Compound	Symmetry	System	Method	net magnetization [μB per atom]
tetragonal MnCa2O2Cl2	I4/mmm	-	DFT-LDA	0.6
tetragonal AuAg2Ti	I4/mmm	-	PBEsol+SOC	0.1
tetragonal CoNi2Cu	P4/mmm	-	GGA-PBEsol	0.7
hexagonal manganese germanium nitride (MnGeN2)	P6_3/mmc	lattice fixed to that of CoGeN2	PBEsol+SOC	0.6